bilayer of GaSe-type GaInS2 (S-Ga-In-S from the bottom) on HfSe2 with its upper layer shifted 7/12 of the cell's long diagonal from AbC CaaC stacking, sites lettered bottom to top, anions in capitals, strained to a common lattice, AbC AbbA at 1/3
functional: r2SCAN+rVV10
remark: not checked against measurements
energy relative to AbC AbbA stacking: 19.61 meV per unit cell
vertical distance between the nearest atomic planes of adjacent layers: 3.257 Å
potential step (top vacuum minus bottom vacuum): -380.9 mV

a bilayer of GaSe-type GaInSe2 (Se-In-Ga-Se from the bottom) on ZrSe2 in AbC CaaC stacking, sites lettered from the bottom, anions in capitals, strained to a common lattice
functional: optB86b-vdW
remark: not checked against measurements; sensitive to the choice of valence shells
energy relative to AbC AbbA stacking: 80.60 meV per unit cell
vertical distance between the nearest atomic planes of adjacent layers: 3.632 Å

bilayer of GaSe-type Ga2SSe (S-Ga-Ga-Se from the bottom) on ZrS2 in AbC CaaC stacking, stacking notation starts at the bottom, capitals mark anions, common in-plane lattice imposed on the layers
functional: rev-vdW-DF2
remark: not checked against measurements; sensitive to the choice of valence shells
energy relative to AbC AbbA stacking: 75.14 meV per unit cell
vertical distance between the nearest atomic planes of adjacent layers: 3.587 Å